Computed values

formula & space group & theory & bulk modulus B [GPa] \\
\hline
Ti7Cr8LaF48 & R-3 & r2SCAN+U & 31 \\
Ti3Ge & I-4 & r²SCAN & 127 \\
Al2Cu3Li3 & R3m & r²SCAN & 73 \\
Ni5Co24 & I-43m & r²SCAN & 211 \\
Pd13Cu3S7 & R3m & r²SCAN & 137 \\
NbTa2S6 & C2/m & r2SCAN+D4 & 41 \\
Hf2HgN & Cmcm & LDA & 180 \\
ScZn2 & P63/mmc & r²SCAN & 92 \\
HfMo2O8 & P-31c & r2SCAN+U & 22 \\
HgWTi2 & P4/mmm & r²SCAN & 151 \\
Au3Hf5 & P4/mmm & r²SCAN & 145 \\
Gd7LuNb8O32 & C2 & r²SCAN & 146 \\